Simulation summary

DFT (r2SCAN) predicts that the orthorhombic Sn₂Zn₃Ru₂(101) surface [Pnma] (Zn-terminated, with Zn and Zn beneath) has a work function of 4.2 eV. DFT (r2SCAN) predicts that the (100) surface of TmAl2 [Fd-3m] (ending in half a plane of Tm over 2 Al) has a work function of 3.4 eV. DFT (r2SCAN) predicts that the (0001) surface of Zr5Sn2C3 [R-3m] (ending in Zr over C) has a work function of 4.5 eV. DFT (r2SCAN) gives the (301) surface of Ba3IrO7 [P4/mbm] (ending in 2 O over Ba) a work function of 4.6 eV. DFT (r2SCAN) predicts that the hexagonal La₁₀Si₈O₃(112̄0) surface [P6/mmm] (terminated by 2 La, with La₂O₂ beneath) has a work function of 2.8 eV. DFT (r2SCAN) predicts that the tetragonal AuCoSr₂N(100) surface [P4/mmm] (SrAu-terminated, with SrCoN beneath) has a work function of 2.6 eV. DFT (r2SCAN) predicts that the tetragonal InPd₂Sr₅(001) surface [I4/mcm] (terminated by a half-occupied layer of In, with 2 Sr beneath) has a work function of 3.4 eV. DFT (r2SCAN) predicts that the orthorhombic Nb₄B₃C₂(001) surface [Cmcm] (Nb₄B₃C₂-terminated, with Nb₄B₃C₂ beneath) has a work function of 3.9 eV. DFT (r2SCAN) gives the trigonal Sn₂AuPd₃La₂(101̄0) surface [P3m1] (terminated by 2 Sn, with LaPd₂ beneath) a work function of 4.3 eV. DFT (r2SCAN) gives the cubic Al₂Sc₆O(110) surface [Fm3̄m] (terminated by Sc (out of 4 Sc), with Sc₂Al₂O beneath) a work function of 3.2 eV. DFT (r2SCAN) gives the cubic InY₃O(111) surface [Pm3̄m] (Y₃In-terminated, with O beneath) a work function of 3.5 eV. DFT (r2SCAN) gives the cubic Laves phase Fe₂Gd(100) surface (Gd-terminated, with 2 Fe beneath) a work function of 2.7 eV. DFT (r2SCAN) gives the trigonal Ti₆O₂N(0001) surface [P3̄1m] (terminated by 2 O, with 3 Ti beneath) a work function of 4.4 eV. r²SCAN+rVV10 predicts that the hexagonal La₅Sb₃(0001) surface [P6₃/mcm] (terminated by a half-occupied layer of La, with La₃Sb₃ beneath) has a work function of 2.5 eV. DFT (r2SCAN) predicts that the (101) surface of Co4Si [I4/m] (ending in half a plane of Si over Co) has a work function of 4.7 eV. DFT (r2SCAN) gives the cubic Al₂Y₆O(111) surface [Fm3̄m] (Y₃Al-terminated, with Y₃Al beneath) a work function of 3.4 eV. DFT (r2SCAN) predicts that the orthorhombic Zn₃MgY₄(011) surface [Pmmm] (terminated by Y (out of YMg), with YZn beneath) has a work function of 3.0 eV. r²SCAN+rVV10 predicts that the orthorhombic Cu₂SiTe₃(011) surface [Imm2] (terminated by a half-occupied layer of Cu, with Te and Si beneath) has a work function of 4.5 eV. DFT (r2SCAN) gives the (100) surface of Ni4Ge3Si [Pm] (ending in Ge over Ni) a work function of 4.7 eV. DFT (r2SCAN) gives the antiperovskite InTi₃C(111) surface (Ti₃In-terminated, with C beneath) a work function of 4.5 eV. DFT (r2SCAN) gives the (001) surface of Y5MgCu4 [P4/mmm] (ending in Mg over Y) a work function of 3.4 eV. DFT (r2SCAN) gives the rhombohedral MoTiC₂(101̄1) surface [R3̄m] (Ti-terminated, with C beneath) a work function of 3.0 eV. DFT (r2SCAN) gives the orthorhombic Al₃Cu₂La₃(001) surface [Cmcm] (La-terminated, with Cu beneath) a work function of 2.3 eV. DFT (r2SCAN) predicts that the hexagonal Ti₂Ge(112̄1) surface [P6̄2m] (TiGe-terminated, with Ti beneath) has a work function of 3.9 eV.